First-principles data

Calculations on Sn2PbSiO8 (space group Imm2) (on the lattice of Sn2GeSiO8) with HSE06 yield a calculated band gap of 3.3 eV.

With LC-ωPBE, we obtain for YTlSSe (space group P-6m2, no. 187) (-1.2% uniaxial strain along [0001]) a calculated band gap of 5.9 eV.